r²SCAN predicts that the neutral yttrium vacancy (VY) in monoclinic YAgGa in #12 (Y-rich growth conditions) has a formation enthalpy of 3.22 eV. r²SCAN predicts that the neutral nitrogen vacancy (VN) in tetragonal Zr$_{6}$C$_{2}$N in #136 (N-rich growth conditions) has a formation enthalpy of 4.77 eV. r²SCAN predicts that a neutral Ge vacancy in Ag2MgGeO4 in Pc (Ge-rich) has a formation enthalpy of 8.43 eV. r²SCAN predicts that a neutral C vacancy in HfTi3C4 in R-3m (C-rich) has a formation enthalpy of 0.76 eV. r²SCAN+U gives the neutral oxygen vacancy (VO) in trigonal CrThSbO$_{6}$ in #163 (O-rich growth conditions) a formation enthalpy of 4.56 eV. r²SCAN gives the neutral nitrogen vacancy ($\mathrm{Vac_{N}}$) in orthorhombic Mg$_{2}$VN$_{3}$ in #36 (N-rich growth conditions) a formation enthalpy of 3.46 eV. r²SCAN gives the neutral sulfur vacancy (VS) in monoclinic Na$_{5}$AgGe$_{2}$S$_{7}$ in #15 (S-rich growth conditions) a formation enthalpy of 1.52 eV. r²SCAN gives the neutral manganese vacancy (VMn) in cubic TiMnIr$_{2}$ in #225 (Mn-rich growth conditions) a formation enthalpy of 2.07 eV. r²SCAN gives a neutral Zn vacancy in Gd3Pt4Zn4 in Immm (Zn-rich) a formation enthalpy of 1.41 eV. r²SCAN gives the neutral cobalt vacancy (VCo) in cubic Fe$_{9}$Co$_{7}$ in #221 (Co-rich growth conditions) a formation enthalpy of 2.13 eV. r²SCAN gives the neutral zinc vacancy (VZn) in tetragonal zinc thioaluminate in #82 (Zn-rich growth conditions) a formation enthalpy of 4.74 eV. r²SCAN gives the neutral titanium vacancy (VTi) in cubic Ti$_{5}$Re$_{24}$ in #217 (Ti-rich growth conditions) a formation enthalpy of 3.74 eV. r²SCAN+rVV10 predicts that a neutral Zn vacancy in CuZn2GaTe4 in I-42m (Zn-rich) has a formation enthalpy of 1.66 eV. r²SCAN+rVV10 predicts that a neutral Sb vacancy in BiSbSi2Te6 in R3 (Sb-rich) has a formation enthalpy of 1.33 eV. r²SCAN predicts that the neutral yttrium vacancy (VY) in X2-yttrium monosilicate in #15 (Y-rich growth conditions) has a formation enthalpy of 13.97 eV. r²SCAN gives the neutral silver vacancy (VAg) in chalcopyrite silver gallium diselenide (Ag-rich growth conditions) a formation enthalpy of 0.66 eV. PBEsol gives a neutral La vacancy in LaAgSi2 in Cmcm (La-rich) a formation enthalpy of 4.46 eV. r²SCAN gives the neutral strontium vacancy (VSr) in orthorhombic SrPdIn$_{2}$ in #63 (Sr-rich growth conditions) a formation enthalpy of 2.43 eV. r²SCAN predicts that the neutral sulfur vacancy (VS) in rhombohedral Er$_{2}$GeS in #166 (S-rich growth conditions) has a formation enthalpy of 5.25 eV. r²SCAN gives a neutral N vacancy in Sc5HfN5 in C2/m (N-rich) a formation enthalpy of 4.42 eV. r²SCAN+rVV10 gives a neutral Ag vacancy in AgIn2AsTe2 in I-4m2 (Ag-rich) a formation enthalpy of 0.28 eV. r²SCAN predicts that a neutral Nb vacancy in NbNiGe in Pnma (Nb-rich) has a formation enthalpy of 2.28 eV. r²SCAN+U predicts that a neutral Cr vacancy in Fe3CrV4O16 in C2 (Cr-rich) has a formation enthalpy of 8.63 eV. r²SCAN predicts that a neutral O vacancy in Pb3HgNb2O9 in Cm (O-rich) has a formation enthalpy of 1.42 eV. r²SCAN+rVV10 predicts that the neutral mercury vacancy (VHg) in orthorhombic Rb$_{2}$Hg$_{3}$Te$_{4}$ in #60 (Hg-rich growth conditions) has a formation enthalpy of 1.35 eV. r²SCAN predicts that a neutral S vacancy in BiAsS3 in Pna21 (S-rich) has a formation enthalpy of 1.05 eV. r²SCAN gives the neutral oxygen vacancy ($\mathrm{Vac_{O}}$) in iron(III) vanadate-II (O-rich growth conditions) a formation enthalpy of 4.14 eV. r²SCAN+rVV10 predicts that the neutral iron vacancy (VFe) in tetragonal Ca$_{2}$FeRuB$_{2}$ in #115 (Fe-rich growth conditions) has a formation enthalpy of 2.04 eV. r²SCAN predicts that the neutral copper vacancy (VCu) in orthorhombic CuPS in #62 (Cu-rich growth conditions) has a formation enthalpy of 0.59 eV. r²SCAN gives the neutral beryllium vacancy (VBe) in monoclinic Ca$_{2}$BeN$_{2}$ in #14 (Be-rich growth conditions) a formation enthalpy of 4.51 eV. HSE06 gives the neutral oxygen vacancy (VO) in beta-sodium gallate (O-rich growth conditions) a formation enthalpy of 4.40 eV. HSE06 gives the neutral oxygen vacancy (VO) in orthorhombic perovskite NGO (O-rich growth conditions) a formation enthalpy of 5.52 eV.